[hybrid DFT (HSE06)] Ba3Ir2H12 in P-3m1: calculated Eg^dir = 4.49 eV, calculated electronic band gap Eg with SOC included = 4.09 eV, calculated smallest direct gap including spin–orbit coupling (SOC) = 4.15 eV
[hybrid DFT (HSE06)] indium chromium tin bromide In2CrSnBr6 in P-1: calculated Eg^dir = 2.74 eV, calculated electronic band gap Eg with SOC included = 2.68 eV
[GW (G₀W₀@r²SCAN)] aluminum tungsten oxide AlWO4 in C2/m: calculated Eg^dir = 2.73 eV, Z factor at the valence band edge = 0.78, Z factor at the conduction band edge = 0.78, calculated electronic band gap Eg with SOC included = 2.66 eV, calculated smallest direct gap including spin–orbit coupling (SOC) = 2.71 eV
[hybrid DFT (HSE06)] NaTl2AsCl6 in R-3: calculated Eg^dir = 4.17 eV, calculated electronic band gap Eg with SOC included = 4.03 eV, calculated smallest direct gap including spin–orbit coupling (SOC) = 4.14 eV